Calculations on a substitutional Br atom (Br<sub>Si</sub>) in c-Si with DFT (r2SCAN) yield a distance from the Br atom to its nearest neighbour, Si (charge 0) of 2.57 Å and a displacement of the Br atom from the lattice site (charge 0) of 0.50 Å.